At the r2SCAN+SOC level, neutral Vac<sub>C</sub> (site 7 of 8) in monoclinic HfTa<sub>3</sub>V<sub>4</sub>C<sub>8</sub> in Pm (32-atom supercell) shows a density of states within about 0.4 eV of the Fermi level of 0.434 states/eV per atom. According to vdW-DF3-opt2, an orthorhombic TiRu<sub>3</sub>P<sub>2</sub>(010) slab in Pmc2<sub>1</sub> (t<sub>film</sub> = 13.6 Å) has a work function of 4.3 eV. At the rev-vdW-DF2 level, As<sub>Te</sub> in orthorhombic HfSnS<sub>2</sub>Te<sub>2</sub> in Imma (1-in-8 replacement) shows a density of states within about 0.4 eV of the Fermi level of 0.371 states/eV per atom. According to DFT-r2SCAN, a trigonal InAlNSb(11-20) slab in P3m1 (t<sub>film</sub> = 3.9 Å) has an ionization potential of 5.3 eV. At the r2SCAN+D3(BJ)+SOC level, a monoclinic Ta<sub>3</sub>Mo(010) slab in P2<sub>1</sub>/m (t<sub>film</sub> = 9.2 Å) (remark: doubtful: it includes the strain energy of another functional's geometry) shows a surface energy of 3.2 J/m². At the DFT (LDA) level, orthorhombic sodium sulfhydrate in Pmc2<sub>1</sub> shows a formation energy of -0.8 eV per atom. In experiments on NaHS (R-3m), the formation enthalpy is -238.9 kJ/mol (298.15 K). At the DFT-r2SCAN level, neutral V<sub>Pt</sub> (12-fold site) in rhombohedral CaMg<sub>2</sub>Pt<sub>9</sub> in R-3m (36-atom supercell) shows a mean outward shift of the defect site's first shell of neighbours of -0.049 Å and a largest shift of a host atom of 0.147 Å. At the DFT-PBEsol level, neutral V<sub>Sr</sub> in rhombohedral Sr<sub>2</sub>Au<sub>6</sub>Zn<sub>3</sub> in R-3c (pure-element reservoirs, 44-atom supercell) shows a formation energy of 3.5 eV.